DFT results

We ran r²SCAN on Na2Tl2SiO4 in I-42m and found that its calculated band gap is 3.32 eV. We ran PBEsol on Sc2IrH2 in I4/mmm, no. 139 and found that its phonon-limited resistivity along the most conductive direction at 300 K is 8.91 μΩ·cm, its ratio of the resistivity along the least conductive direction to that along the most conductive is 1.16, its electron-phonon resistivity at 77 K in the Ziman approximation is 1.03 μΩ·cm, its relative temperature coefficient of the electron-phonon resistivity, d(ln ρ)/dT, at 300 K is 0.423 % per K, its Drude transport lifetime τtr at T = 300 K is 31.0 fs and its DFT-PBEsol intraband plasma frequency is 4.01 eV. We ran HSE06 on Ba2PbZrO6 in P4/mbm, no. 127 and found that its calculated band gap is 1.89 eV. When Ca7Mg5Te4O24 in R3, no. 146 is calculated with r²SCAN (remark: without LO-TO splitting), the maximum zone-center phonon frequency (no LO-TO splitting) is 783 1/cm.